Calculated properties

Within DFT (r2SCAN), the (001) face of Na3GdI2Br4 (C2) is found to have a surface formation energy of 0.13 J/m². Within DFT (LDA), the (01-11) face of Ni2SnSe3 (P-3m1) (NM calculation) is found to have a surface formation energy of 0.61 J/m². Within DFT (r2SCAN), the (0001) face of SrGa2O(BO3)2 (R-3c) is found to have a surface formation energy of 0.90 J/m². Within DFT (r2SCAN), the (11-1) surface of Ag2CO3 (P21/m) is found to have a surface formation energy of 0.33 J/m². The (101) face of Au2SnTeS2 (Imm2) was studied in r2SCAN+rVV10 (remark: perhaps lowered by a distortion), where its surface formation energy equals 0.34 J/m². Within DFT (r2SCAN), the (21-30) face of SmPt2Cu3 (P6/mmm) is found to have a surface formation energy of 1.67 J/m². Within DFT (r2SCAN), the (10-11) face of Lu5Ga3 (P63/mcm) is found to have a surface formation energy of 1.32 J/m². Within DFT (r2SCAN), the (201) face of BaAu2In2 (Pnma) is found to have a surface formation energy of 0.71 J/m². The (110) surface of AgCuIn2Te4 (I-4) was studied in r2SCAN+rVV10 (remark: perhaps lowered by a distortion), where its surface formation energy equals 0.72 J/m². The (001) face of AgCdGaSe3 (I-42d) was studied in DFT (r2SCAN), where its surface formation energy equals 0.43 J/m². The (001) face of MgNb2Ru3 (P4/mmm) was studied in DFT (r2SCAN), where its surface formation energy equals 1.75 J/m². The (201) face of LaGa6 (P4/nbm) was studied in DFT (r2SCAN), where its surface formation energy equals 0.71 J/m².